DFT results

Compound & Space group & Case & Theory & Result & lab value \\
\hline
KNaLuF5 & C2221 & gap: HSE06, wavelength: 589, thickness: 500 & an independent-particle absorption spectrum (r²SCAN+rVV10, shifted to HSE06's gap) & calculated absorption onset relative to the band gap 0.20 eV; variation of the optical absorption onset with polarisation 0.25 eV; absorption coefficient at 589 nm 0.00 per μm; theoretical maximum solar cell efficiency for a film 500 nm thick 0.0 %; index of refraction at 589 nm 1.44; birefringence value (Δn) at λ = 589 nm 0.009 & - \\
CoNbSi & Pnma & - & DFT-r2SCAN & magnetization M 0.0 Bohr magnetons per atom & - \\
TlAsTe2 & P2/c & - & HSE06 with spin-orbit coupling & calculated energy band gap 0.5 eV & TlAsTe2 (amorphous): optical gap 0.62 eV (300 K) \\
PtY2As2 & P6_3mc & - & DFT-r2SCAN & magnetization M 0.0 Bohr magnetons per atom & - \\
TaO(AsO4) & P212121 & - & DFT-r2SCAN & E_form -2.2 eV atom⁻¹ & - \\
Pd3LiNa2 & R-3m & - & phonons alone in PBEsol, at 300 K & electron mean free path at 300 K 33.6 nm & - \\
TlZr3C & Pm-3m & - & DFT-r2SCAN & magnetization M 0.0 Bohr magnetons per atom & - \\
LaBi(BO3)2 & P1 & - & DFT-r2SCAN & magnetization M 0.0 Bohr magnetons per atom & - \\
Rb2TlAsI6 & R-3 & - & r²SCAN+rVV10 & E_form -0.9 eV atom⁻¹ & - \\
Li5H4F & R3m & - & r²SCAN, of the electrons alone, at long wavelengths & refractive index 1.649; birefringence δ 0.018 & - \\
InTlS2-II & R-3m & - & r²SCAN+rVV10 & frequency of the lowest-lying optical mode 46 1/cm; highest phonon frequency at Γ with the non-analytical term correction 289 1/cm & - \\
V3O10P & P-4 & - & r²SCAN+rVV10 & magnetization M 0.0 Bohr magnetons per atom & - \\
NbK2OBr4 & P4mm & - & r²SCAN+rVV10 & largest atom-resolved magnetic moment 0.36 μ_B; μ_0M 0.00 T; energy of the lowest non-ferromagnetic order relative to the ferromagnetic state -5 meV per magnetic atom & - \\
NbSnS2 & P6_3/mmc & - & r²SCAN+rVV10 & smallest eigenvalue of the plasma frequency tensor 2.09 eV; solar absorptance of a flat surface 50 %; Q_LSP (−ε′/ε″) at 633 nm 0.00; R at 633 nm 45 % & - \\
Ga2InSe3 & C2/m & - & an independent-particle absorption spectrum (r²SCAN+rVV10, shifted to HSE06's gap) & birefringence value (Δn) at λ = 589 nm 0.027; index of refraction at 589 nm 2.94; calculated absorption onset relative to the band gap 0.19 eV & - \\
HgNi & Pm-3m & - & DFT-r2SCAN & E_form 0.2 eV atom⁻¹ & - \\
Sr3Ge2N2 & P21/m & - & r²SCAN+rVV10 & charge-current spin polarization P_j (majority spin positive) 0.0 %; Fermi velocity 5.46 10⁵ m/s; lowest intraband plasma frequency over all polarization directions 0.51 eV; product of bulk resistivity and electron mean free path 50.4 10⁻¹⁶ Ω m²; ρ_0λ along the optimal transport axis 17.5 10⁻¹⁶ Ω m²; maximum directional plasma frequency ω_p,max 3.91 eV & - \\
AgCsF6 & R-3m & - & r²SCAN+rVV10 & E_form -1.6 eV atom⁻¹ & - \\
NbK2O2N & Cmc2_1 & - & r²SCAN+rVV10 & E_form -1.9 eV atom⁻¹ & - \\
KB4N4 & P-6m2 & - & DFT-r2SCAN & calculated energy band gap 0.0 eV & - \\
V2Nb & Fd-3m & - & DFT-PBE & density 7.07 g cm⁻³; energy above the convex hull of competing phases 13 meV per atom; cohesive energy (E_coh) 5.96 eV atom⁻¹; total DOS at the Fermi energy 1.91 per eV per atom & - \\
IrMgP & Pmc2_1 & - & DFT-r2SCAN & volume per atom 16 Å^3/atom & - \\
TiMoBe4 & F-43m & - & DFT-PBEsol & E_form -0.2 eV atom⁻¹ & - \\
CdAg4Pt4 & I4/mmm & - & DFT-PBE & volume per atom 17 Å^3/atom & - \\
MgLiSCl & P4/nmm & - & DFT-r2SCAN & density 2.37 g cm⁻³; energy above the convex hull of competing phases 18 meV per atom & - \\
BeTcZrLu & P4mm & - & DFT-PBEsol & ω_ln 18.5 meV; clean-limit London penetration depth 49 nm; superconducting coherence length in the clean limit 332 nm; superconducting gap variation over the Fermi surface 40 %; twice the first moment of the Eliashberg function α²F(ω) 320 meV² & - \\
SrAs2O6 & P-31m & - & r²SCAN+rVV10 & density 4.99 g cm⁻³; energy above the convex hull of competing phases -97 meV per atom; cohesive energy (E_coh) 4.79 eV atom⁻¹ & - \\
NbHfN2 & P6_3/mmc & - & DFT-r2SCAN & E_form -1.5 eV atom⁻¹ & - \\
Cu2Sr2KCl2 & P-6m2 & - & DFT-PBEsol & intrinsic resistivity at 300 K 24 μΩ-cm & - \\
CuPN2 & R-3m & - & DFT-r2SCAN & high-frequency dielectric constant ε_∞ (r2SCAN) 9.65 & - \\
AlSiF7 & Imma & - & DFT-HSE06 & calculated lowest direct bandgap 10.05 eV & - \\
GaIn2Pt2Pd & Cmmm & - & r²SCAN+rVV10, from the Fermi surface & average plasma frequency 5.75 eV & - \\